DFT results

| compound | symmetry | system | method | remark | result |
|---|---|---|---|---|---|
| dried non-crystalline SiO₂ with strained, surface-exposed Si and free OH at an areal density of 1.4 nm⁻² | - | surface Si atom (bonded to 3 O, and to O of the adsorbate; 1.1 Å below the adsorbate-free surface's top heavy atom) beside reacted CF3COOH (split into C2F3O2 (on Si) and H (on O)), surface concentration Γ = 0.69 nm⁻² | HSE06 ΔSCF on r2SCAN+rVV10 geometries | its lab check passed, but had no case like this; one small patch, and a learned potential made the glass; the surface is metastable, as it has a lower form; other products may be lower | Si 2p3/2 BE (vs. E_vac of the adsorbate-free surface, one-point calibration to experiment) 109.87 eV; E_B(Si 2p3/2) − E_B(substrate Si 2p3/2) 1.02 eV |
| low-density amorphous InGaZnO₄ (5.24 g/cm³) | - | O atom (neighbours Zn at 1.92 Å (which has 3 O), Ga at 1.92 Å (4 O), Zn at 1.99 Å (4 O); 2.44 Å from the defect) at an O vacancy holding one H (charge +1; as H on metal; the missing O was bonded to 2 Ga and 1 Zn; nearest metals Ga at 1.8 Å, Ga at 2.1 Å, Zn at 2.7 Å, In at 3.6 Å and In at 3.9 Å) | r²SCAN | such values missed their lab check; a learned potential made the glass | ¹⁷O quadrupolar coupling constant C_Q 3.66 MHz; asymmetry η_Q of the quadrupole coupling tensor 0.24 |
| amorphous In-Ga-Zn-O (In:Ga:Zn = 1:4:1) | - | O atom (bonded to 1 In and 2 Ga; 3.20 Å from the defect) at an O vacancy (charge 0; the missing O was bonded to 3 Ga; nearest metals Ga at 1.5 Å, Ga at 1.7 Å, Ga at 2.3 Å, Ga at 3.1 Å and Zn at 3.1 Å) | HSE06 on r2SCAN geometries | such values missed their lab check; a learned potential made the glass | ¹⁷O quadrupolar coupling constant C_Q 6.22 MHz |
| isolated neutral N–Br diatomic system | - | ΔE = E_pair − ΣE_atom, lowest electronic state identified | scalar-relativistic PBE0 | not checked against measurements | interaction energy ΔE_int at 1.5 Å -1.167 eV; interaction energy ΔE_int at 1.6 Å -2.107 eV |
| monoclinic hafnia | - | native Hf interstitial, charge +4, atom: Hf with 7 O at 1.96 to 2.36 Å and 1 Hf at 2.67 Å, bonded to the defect's own Hf | PBEsol ΔSCF on r2SCAN geometries | such values missed their lab check, which had only other elements; the frozen core may make Hf's shifts 10 to 20% too large | change in hafnium 4f binding energy from its perfect-crystal value 0.87 eV |
| rutile TiO₂ | - | (110) film clamped to the lattice of MoO2, space group Imma, the ideal rutile cell's axes a ≤ b, single domain at 0 K and fixed strain | r2SCAN+rVV10 with PBEsol's Born charges and ε∞ | this method missed its lab check; undoped rutile TiO2 comes out much too soft | smallest eigenvalue of the static dielectric tensor 37.1; middle principal value of the diagonalised static permittivity tensor 68.8; highest principal value of the static permittivity tensor 88.2 |
| dimolybdenum carbide | Pbcn | one H atom captured by the Mo monovacancy | PBEsol on rescaled r2SCAN geometries | not checked against measurements | log10 of the vacancy concentration per host atom required to trap 50% of the H at 100 °C -3.7; log10 of the vacancy concentration per host atom required to trap 50% of the H at 400 °C -2.2; log10 of the vacancy concentration per host atom required to trap 50% of the H at 800 °C -1.5 |
| fcc Cu(111) capped with a thin melt-quenched SiOCH layer | - | film areal density 62×10¹⁴ cm⁻², averaged over 2 structural models, A = 89 Å² | PBEsol + Boltzmann transport | the same calculation in r2SCAN missed its lab check; a learned potential made the layer | surface diffuseness 1 − p (0 = fully specular) 0.965; surface-scattering contribution to the resistivity–thickness product per surface, thick-film limit 11.15 μΩ cm nm |
| the aqueous oxidation of the Si-Si bond of Si(SiH3)F2-SiH3 (a cluster model of silicon) by Cl2 | - | 3 further explicit waters, etchant at 1 mol/L, multistep oxidation | LC-ωPBE-D3(BJ)/SMD//B3LYP-D4 | this method missed its lab check; the change with temperature is unreliable | log10 of the per-bond transition state theory rate in s⁻¹ at 80 °C in 1 M etchant 1.5 |
| isolated neutral B–Ga diatomic system | - | ΔE = E_pair − ΣE_atom, lowest electronic state identified | scalar-relativistic ωB97M-V | not checked against measurements | interaction energy ΔE_int at 0.35 Å 886.3 eV; interaction energy ΔE_int at 0.4 Å 642.5 eV; interaction energy ΔE_int at 0.45 Å 470.5 eV; interaction energy ΔE_int at 0.5 Å 344.8 eV; interaction energy ΔE_int at 0.6 Å 188.9 eV; interaction energy ΔE_int at 0.7 Å 109.8 eV |
| C inserted interstitially at a Σ3 symmetric tilt grain boundary in BCC W (boundary plane (111), tilt axis [11̄0]) | - | 1 C atom per 0.17 nm² of GB, loaded normal to the GB at 0 K, lateral dimensions fixed, 30-site bicrystal, minimum width 4.5 Å, GB spacing 14 Å, strain relative to the clean bicrystal length, tension positive | GGA-PBEsol | a rearranged structure's, as it has already given way in part | normal stress under 18% tensile strain 41.0 GPa; normal stress under 21% tensile strain 44.5 GPa; normal stress under 24% tensile strain 47.3 GPa; normal stress under 27% tensile strain 49.2 GPa |
| *MoO₂I₂ → *MoOI₂ + *O over Mo(321) | - | - | r2SCAN+rVV10//rev-vdW-DF2 | this method puts whole depositions too far uphill; a bond is so stretched that an adsorbate may be little more than its pieces | reaction energy with each species adsorbed separately -0.75 eV |
| clean (100)-oriented TiN surface | - | bis(ethylbenzene)molybdenum adsorbed on a full inhibitor layer of pyridine (bound by pyridine → C5H4N* + ½ H2; 4.5 per nm²), less one molecule per cell,, 1.78 nm² surface unit cell | optB88-vdW//r2SCAN+rVV10 | not checked against measurements; a structure isn't fully relaxed | energy change on adsorption of the intact molecule (negative if bound) -0.89 eV |
| adsorbed Al(CH₃) on the Al/Rh-terminated (110) surface of RhAl | - | 1.01 nm² surface supercell | rev-vdW-DF2 | not checked against measurements | mean formation energy per adsorbate at 8.9 per nm², against Al(s), CH₄(g) and H₂(g) -0.41 eV |
| bare Ru(0001) slab | - | reaction Ru(EtCp)2 → C14H17Ru* + H* (by C-H scission; Ru(EtCp)2 = bis(ethylcyclopentadienyl)ruthenium) at a full inhibitor layer of pivalic acid (bound by tBuCOOH → C5H9O2* + ½ H2; 3.8 per nm²), less one molecule per cell,, in-plane cell area 1.57 nm², pressure of the gas 10 Pa | transition-state theory on r2SCAN+rVV10 | not checked against measurements; a higher saddle may lie on the way; an unconfirmed saddle; assumes that the H is carried off; the inhibitors move aside, over an unknown barrier; with estimated vibrations | log10 of net reaction events per site per second at 150 °C, disregarding competing reactions -0.7; log10 of net reaction events per site per second at 250 °C, disregarding competing reactions -0.9; log10 of net reaction events per site per second at 350 °C, disregarding competing reactions -1.0 |
| indium nitride | - | interstitial Ta | HSE | the guest may have taken a host atom's site | nearest-neighbor Ta-N distance (charge state +5) 1.95 Å |
| bixbyite indium(III) oxide | - | Ga on the In site paired with the In vacancy, charge 0, spin 1/2, on the In site with 6 O at a mean 2.19 Å and the In site with 6 O at a mean 2.19 Å, about C1 symmetry, nucleus: O with 1 O at 1.31 Å and 2 In at 2.45 to 2.49 Å, with the most spin | r2SCAN on HSE06 geometries | the sign means little, as η is near 1 | C_Q(¹⁷O) -14.1 MHz |
| uncovered (111) face of CoSi₂ with a terminal silicon–cobalt–silicon trilayer | - | C atom (bonded to 2 H, and to Si and Co of the surface) of intact adsorbed CH2, surface concentration Γ = 0.91 nm⁻² | r2SCAN on r2SCAN+rVV10 geometries | - | atoms-in-molecules (AIM) charge on C in the ground state -0.91 e; Q_Bader of C (final state, incl. core-hole charge) -1.46 e; increase in the adsorbate's Bader electron population with the core hole (an overestimate of the charge transfer) 0.77 |
| Si(100)-(2×1), with one Cl on each dimer atom | - | Mo atom (in Cl2MoO2; bonded to 2 O and 2 Cl, and to Cl of the surface) of reacted MoO2Cl2 (turned into Cl3MoO2 (with Cl from the slab, on Si)), coverage 0.85 per nm² | r2SCAN on r2SCAN+rVV10 geometries | other products may be lower; less sure, as electrons probably drifted into a level that the hole pulls down | Q_Bader of Mo (final state, incl. core-hole charge) 2.02 e; increase in the adsorbate's Bader electron population with the core hole (an overestimate of the charge transfer) 0.93 |
| hydroxylated m-ZrO₂(1̄11) with 4.5 bridging OH groups per nm² | - | reaction O-H* + Hf(NEtMe)4 → O-Hf(NEtMe)3* + HNEtMe (first ligand exchange), surface cell area 1.33 nm² | HSE06-D3(BJ)//r2SCAN+rVV10 | r2SCAN+rVV10 missed its lab check on barriers | E_a,overall incl. desorption (largest energy increase from any state to a later one) 0.44 eV |
| aqueous oxidation of the Si-H bond of Si(SiH3)3-H (a cluster model of silicon) by H2O2 with NH3 | - | 3 extra waters included explicitly, relative to the preassociated etchant at 1 M, multistep oxidation path | ωB97M-V/SMD//B3LYP-D4 | this method missed its lab check | electronic energy of the reactant complex relative to the isolated reactants -18.4 kJ mol⁻¹; electronic energy of TS1 (Si–O bond formation) relative to the isolated reactants -1.1 kJ mol⁻¹; electronic energy ΔE of the addition intermediate referenced to the free reactants -4.9 kJ mol⁻¹; E_elec(PC) rel. to isolated reactants -436.5 kJ mol⁻¹ |
| aqueous cleavage of the Si-Si bond of SiH-Si at a corner of a ten-atom cage cut from silicon and capped with H, as on a (111) face (a cluster model of silicon) by F⁻ | - | plus 3 explicit H2O, etchant conc. 1 M, proceeding associatively | ωB97M-V/C-PCM//B3LYP-D4 | this method missed its lab check | relative Gibbs energy of the post-reaction complex (25 °C, separated reactants as zero) -6.6 kJ mol⁻¹ |
| aluminum nitride | - | N vacancy paired with interstitial H, charge +1, spin 1/2, about C1 symmetry, nucleus: Al with 3 N at 1.85 to 1.89 Å, 3.17 Å from the atom with the most spin | r2SCAN on HSE06 geometries | this charge is never the stable one | quadrupole coupling constant C_Q(²⁷Al) 14.8 MHz; local spin population from Voronoi analysis 0.221 electrons |
| gallium nitride | - | Sb on the Ga site, total magnetic moment 1 μB for q = +1 and 0 μB for q = 0 | DD-r2SCAN | such values missed their lab check | relaxation energy in charge state +1, from the equilibrium geometry of charge state 0 1.43 eV; relaxation energy in charge state 0, from the equilibrium geometry of charge state +1 0.73 eV |
| NiI₂ adsorbate on the Al/Ni-terminated NiAl(110) facet | - | - | rev-vdW-DF2 | this method missed its lab check | adsorption energy E_ads (negative = bound) -3.59 eV; formation energy referenced to solid Ni and gas-phase HI and H₂ -2.70 eV |
| β-Si3N4 | P63/m | B on Si's site next to a vacancy of N, charge +2, on the N site with 3 Si at 1.73 Å, atom: N with 1 B at 1.47 Å and 2 Si at 1.76 Å, 1.5 Å from the defect | HSE06 ΔSCF on r2SCAN geometries | such values missed their lab check | N 1s binding energy shift with respect to the corresponding site in the pristine bulk 1.11 eV; N 1s XPS chemical shift vs. the mean of all nitrogen sites in the defect-free crystal 1.21 eV |
| an isolated pair of neutral Cd atoms | - | lowest electronic state found, head-on collision, by centre-of-mass energy | scalar-relativistic LDA | not checked against measurements | closest-approach distance at 1 eV 2.270 Å; closest-approach distance at 3 eV 2.048 Å; closest-approach distance at 10 eV 1.773 Å; closest-approach distance at 30 eV 1.515 Å; closest-approach distance at 100 eV 1.230 Å; closest-approach distance at 300 eV 0.967 Å |
| SiF₂CH₃* on the Si-terminated RhSi(011) surface (MnP structure type, axes b < a < c) | - | - | rev-vdW-DF2 | - | shortest interfacial Si–Rh bond, adsorbate Si to surface Rh 2.31 Å; shortest silicon-silicon bond from adsorbate to surface 2.81 Å; shortest interfacial F–Si bond, adsorbate F to surface Si 1.95 Å; length of the C–H bond in the adsorbed state 1.10 Å; length of the C–Si bond in the adsorbed state 1.86 Å; longest Si–F bond in the adsorbed species 1.79 Å |
| *HCHO → *CH₂ + *O over Co(0001) | - | - | r2SCAN+rVV10//rev-vdW-DF2 | not checked against measurements | reaction energy with each species adsorbed separately -0.55 eV |
| amorphous gallium zinc oxide with an atomic Ga:Zn ratio of 1:2 | - | O atom (neighbours Zn at 1.90 Å (which has 4 O), Zn at 1.92 Å (4 O), Zn at 1.95 Å (3 O), Zn at 2.07 Å (4 O); 3.65 Å from the defect) at an O vacancy holding one H (charge 0; as H on metal; the missing O was bonded to 1 Ga and 3 Zn; nearest metals Ga at 1.8 Å, Zn at 2.1 Å, Zn at 2.2 Å, Zn at 3.0 Å and Ga at 3.3 Å) | r²SCAN | a learned potential made the glass; this form is never the stable one in HSE06 | s-orbital spin population in the atom's PAW sphere 0.004 electrons; α minus β p-electron population in the atom's PAW sphere 0.041 electrons |
| chlorine substituting for oxygen in amorphous indium gallium oxide with In:Ga = 1:1 | - | for E_F at the conduction band minimum and ½Cl₂ and ½O₂ reservoirs, at the oxygen site formerly bound to gallium at 1.98 and 2.04 Å and indium at 2.16 and 2.54 Å | r²SCAN | a learned potential made the glass; not checked against measurements; one site in one model | defect formation energy, q = +1 1.56 eV |
| tetragonal (P42/nmc) Hf0.5Zr0.5O2 with Sr on 3.12% of the cation sites and compensating vacancies on 1.56% of the O sites | - | clamped to the polar phase's (001) plane at 0% biaxial strain, in its own lowest orientation, one quasi-random Zr16Hf15SrO63 cell | r2SCAN+rVV10 | the tetragonal cell is distorted, and is tetragonal only on average | crystal volume per cation-sublattice site 33.83 Å^3; mean in-plane stress (tensile positive) 0.0 GPa |